First-principles data

Formula  Space group  Case  Functional  Remark  Result  experiment
Bi(N3)3  P-1  -  r2SCAN meta-GGA  -  magnetic moment 0.00 μB/atom  -
ordered LiTa$_{0.5}$Nb$_{0.5}$O$_{3}$  R3, #146  point defect In$_{Nb}$  r2SCAN, against HSE06's band edges  -  defect's donor level, below the conduction-band bottom 4.00 eV; defect's acceptor level, above the valence-band top 1.10 eV; defect's deepest level, from the nearer band edge 1.41 eV; peak of the defect's emission 2.29 eV; defect's classical barrier to capture 0.94 eV  -
Ba$_{15}$MnP$_{48}$  P1, #1  -  r2SCAN+rVV10  -  volume 24.8 Å³/atom  -
Ta$_{6}$W$_{3}$Re  P2$_{1}$/m, #11  (10$\bar{2}$) surface  r2SCAN meta-GGA  -  surface energy 3.01 J/m2  -
CuPt-ordered Ga$_{0.5}$Al$_{0.5}$As  -  (11$\bar{2}$0) surface, slab: large  the study of adsorption in HSE06+D4 (starting from r2SCAN's structures)  -  adsorption energy of NH3 by HSE06+D4 -1.76 eV  -
TiWRe$_{2}$  Fm$\bar{3}$m, #225  -  r2SCAN meta-GGA  -  shear modulus 160 GPa; Young's modulus 408 GPa  -
Zr5Pb3  P63/mcm  (11-20) surface  r2SCAN+rVV10  -  surface energy 1.65 J/m2  -
Ni4Sb3Te5  R3  (10-11) surface, no spin  r2SCAN+rVV10  -  surface energy 0.62 J/m2  -
antiperovskite Y$_{3}$InC  -  -  r2SCAN+rVV10  -  shear modulus 72 GPa; Young's modulus 168 GPa  -
Ir2SbO6  C2/m  (001) surface  r2SCAN+rVV10  -  surface energy 0.78 J/m2  -
CuMg$_{2}$GaSe$_{4}$  I$\bar{4}$2m, #121  point defect V$_{Ga}$[0]  r2SCAN+rVV10  -  change of the net moment by a vacancy 2.9 μB  -
SrAu2SnSe4  I222  (001) surface  HSE06, as a correction to r2SCAN+rVV10  the crystal distorts in a learned potential  ionisation energy by HSE06 at the most stable face 5.65 eV; electron affinity by HSE06 4.45 eV  -
BaNi$_{2}$Sn$_{2}$  C2/m, #12  -  r2SCAN+rVV10  -  volume 22.8 Å³/atom  -
K$_{4}$UO$_{5}$  P$\bar{1}$, #2  -  HSE06 hybrid DFT  -  calculated least direct gap 4.17 eV; calculated band gap with spin-orbit coupling 3.85 eV; density 4.34 g/cm³; energy above competing phases -38 meV/atom  -
Ti$_{3}$Sn$_{2}$O$_{10}$  Cmm2, #35  -  a search for hops corrected in HSE06 (with a learned potential, which alone relaxed some or all structures)  -  migration barrier for O by vacancies along the easiest path, by HSE06 1.19 eV  -
L12 NdPt$_{3}$  -  -  r2SCAN meta-GGA  -  bulk modulus 170 GPa  -
CaGe(BO$_{3}$)$_{2}$  R$\bar{3}$, #148  -  HSE06 with spin-orbit coupling where it matters, over all directions  -  electron effective mass 1.26 m_e  -
La$_{2}$ZnFeO$_{6}$  C2/m, #12  (31$\bar{1}$) surface  r2SCAN meta-GGA  -  surface energy 1.03 J/m2  -
InAl2P3  Cc  -  r2SCAN meta-GGA  -  electronic permittivity by r2SCAN 8.00  -
beta-TiCu$_{3}$  -  (021) surface  the study of adsorption in HSE06 (starting from r2SCAN's structures)  -  adsorption energy of S by HSE06 -2.569 eV  -
ZnRuO$_{4}$  P2/c, #13  point defect V$_{O}$[0], O-rich  r2SCAN meta-GGA  -  formation energy 1.49 eV  -
Li$_{2}$MgSnSe$_{4}$  I$\bar{4}$, #82  -  r2SCAN+rVV10  -  volume 25.4 Å³/atom  -
ordered Mg$_{0.25}$Hg$_{0.25}$Zn$_{0.5}$Se  I$\bar{4}$, #82  (110) surface  r2SCAN+rVV10  -  surface energy 0.84 J/m2  -
Ca$_{2}$Bi$_{2}$O$_{5}$  P2$_{1}$/m, #11  -  HSEsol  -  calculated least direct gap 3.12 eV; calculated band gap with spin-orbit coupling 2.95 eV; density 6.44 g/cm³; energy above competing phases 38 meV/atom  Ca2Bi2O5 (P-1): density = 6.468 g/cm³ (from XRD lattice parameters)
SrGa$_{2}$O$_{4}$  P2$_{1}$, #4  -  r2SCAN meta-GGA  -  density 4.78 g/cm³; energy above competing phases 7 meV/atom; cohesive energy 5.14 eV/atom  -
Zr$_{5}$Al$_{3}$N  P6$_{3}$/mcm, #193  -  r2SCAN meta-GGA  -  volume 18.4 Å³/atom  -
BaCaMoF$_{7}$  P2$_{1}$/c, #14  (12$\bar{1}$) surface  r2SCAN+U  -  surface energy 0.40 J/m2  -
Bi3ScS6  R-3  Mg on Bi's site  r2SCAN, against HSE06's band edges  -  defect's donor level, below the conduction-band bottom 1.62 eV; defect's acceptor level, above the valence-band top 0.82 eV; defect's deepest level, from the nearer band edge 0.82 eV  -
AgMg$_{2}$GaTe$_{4}$  I$\bar{4}$2m, #121  -  r2SCAN meta-GGA  -  volume 32.2 Å³/atom  -
calcite-type InBO$_{3}$  -  -  G₀W₀@r2SCAN, before the exciton  -  calculated band gap by G0W0, before the exciton 5.56 eV  -
Be4Te3Se  P-4m2  Sb on Se's site  the study of a defect (r2SCAN, against HSE06's band edges)  -  defect's formation energy in mid-gap, under the growth that favours it 0.46 eV  -
apatite-type Ba$_{5}$Re$_{3}$O$_{15}$I  -  -  r2SCAN+rVV10  -  depth of the self-trapped electron's level 1.58 eV; electron self-trapping energy 0.78 eV; depth of the level of an electron self-trapped on Re 1.58 eV  -